{"compound": "a single Pt adatom on bare TiN(111), ending in Ti", "method": "rev-vdW-DF2", "remark": "the program warned about an electronic state", "d_min(adatom–Ti) at the saddle point of the lowest-energy hopping path [Å]": 2.42, "adatom height at the transition state of the easiest hop, relative to the clean surface's outermost atom [Å]": 1.88, "q_Bader at the saddle point of the easiest hop [e]": -1.11, "absolute Hirshfeld spin moment of the adatom at the saddle point of the easiest hop [μ_B]": 0.02}
{"compound": "individual Cu adatom on Ti(0001) at +1.5% (tensile) in-plane biaxial strain", "method": "DFT (PBEsol)", "distance to the closest Ti atom at the energetically most favorable site [Å]": 2.52, "height h at the preferred adsorption site, above the top atom of the clean surface [Å]": 1.80, "absolute Hirshfeld spin moment of the adatom at its most stable site [μ_B]": 0.02}